DFT results

- BiSrLi (space group Pnma, #62), carriers: both: HSE06 electron mass in HSE06, in the lightest direction 0.20 mₑ, electron mass in HSE06, in the heaviest direction 0.97 mₑ, assured density-of-states mass of the electrons in HSE06 0.66 mₑ, complexity factor of the electrons in HSE06 2.3, assured complexity factor of the electrons in HSE06 2.1, least vertical distance from the electrons' band to the next, near its edge, in HSE06 0.00 eV
- TlIBr (space group I4/mmm, #139), carriers: electrons: HSE06 electron mass in HSE06, in the lightest direction 0.30 mₑ, electron mass in HSE06, in the heaviest direction 1.77 mₑ, assured density-of-states mass of the electrons in HSE06 0.87 mₑ, complexity factor of the electrons in HSE06 1.5, assured complexity factor of the electrons in HSE06 1.5, least vertical distance from the electrons' band to the next, near its edge, in HSE06 2 eV
- InGeTe$_{3}$ (space group R$\bar{3}$, #148), carriers: electrons: HSE06 electron mass in HSE06, in the lightest direction 0.12 mₑ, electron mass in HSE06, in the heaviest direction 0.32 mₑ, assured density-of-states mass of the electrons in HSE06 0.15 mₑ, complexity factor of the electrons in HSE06 1.1, assured complexity factor of the electrons in HSE06 1.1, least vertical distance from the electrons' band to the next, near its edge, in HSE06 0.41 eV
- Ga$_{5}$P$_{3}$Se$_{3}$ (space group Cc, #9), carriers: electrons: HSE06 electron mass in HSE06, in the lightest direction 0.29 mₑ, electron mass in HSE06, in the heaviest direction 1.01 mₑ, assured density-of-states mass of the electrons in HSE06 1.16 mₑ, complexity factor of the electrons in HSE06 5, assured complexity factor of the electrons in HSE06 3.9, least vertical distance from the electrons' band to the next, near its edge, in HSE06 0.00 eV
- CdAg$_{2}$SiS$_{4}$ (space group Pc, #7), carriers: electrons: HSE06 electron mass in HSE06, in the lightest direction 0.22 mₑ, electron mass in HSE06, in the heaviest direction 0.25 mₑ, assured density-of-states mass of the electrons in HSE06 0.23 mₑ, complexity factor of the electrons in HSE06 1, assured complexity factor of the electrons in HSE06 1, least vertical distance from the electrons' band to the next, near its edge, in HSE06 1.28 eV
- NbO$_{5}$As (space group P4/n, #85), carriers: electrons: HSE06 electron mass in HSE06, in the lightest direction 0.56 mₑ, electron mass in HSE06, in the heaviest direction 5.94 mₑ, assured density-of-states mass of the electrons in HSE06 1.16 mₑ, complexity factor of the electrons in HSE06 1.7, assured complexity factor of the electrons in HSE06 1.7, least vertical distance from the electrons' band to the next, near its edge, in HSE06 0.50 eV